{"formula": "C2Hf3NbSi2", "sg": "P3m1", "xc": "HSE06", "N(E) within ~0.2 eV of EF [states/eV per atom]": 0.392}
{"formula": "Ag3As2Ca3Sb", "sg": "P31m", "case": "Zn_Ag, 1 in 18", "xc": "r2SCAN", "unit cell dimension a [Å]": 7.325, "unit cell dimension c [Å]": 4.355, "mean dopant–neighbour distance over the 12 closest atoms [Å]": 3.174, "volumetric strain based on volume per atom [%]": 0.070}
{"formula": "Cu2InLaO4", "sg": "P-3m1", "case": "Vac_O (q = 0) (site 2 of 2), 32-atom cell", "xc": "HSEsol", "calculated widest gap in the density of states around EF [eV]": 1.647, "calculated energy of the lowest unoccupied state relative to the highest occupied state [eV]": 1.647}
{"formula": "Cu2FrRbTe2", "sg": "Cm", "case": "Ag_Cu (site 1 of 2), 1 in 12", "xc": "TM", "remark": "doubtful: it includes the strain energy of another functional's geometry", "energy of substitution [eV]": 0.1}
{"formula": "BaCuMnSe3", "sg": "Cmcm", "case": "(110) surface, 3.8 Å film", "xc": "optB88-vdW", "CBM depth below vacuum [eV]": 4.5}
{"formula": "CrPt", "sg": "P4/mmm", "xc": "PBEsol", "unit cell dimension a [Å]": 2.631, "unit cell dimension c [Å]": 3.801, "D_calc [g/cm^3]": 15.60, "mean nearest-neighbour distance [Å]": 2.631, "average distance from Cr to its 12 nearest neighbors [Å]": 2.650}
{"formula": "(11-20)-oriented Cl2FrI surface", "sg": "R-3m", "case": "9.5 Å film", "xc": "HSE06", "calculated lowest direct band-gap energy E_dir [eV]": 3.484}
{"formula": "(11-20)-oriented Br2CsI surface", "sg": "R-3m", "case": "12.8 Å film", "xc": "HSE06", "surface energy [J/m2]": 0.0}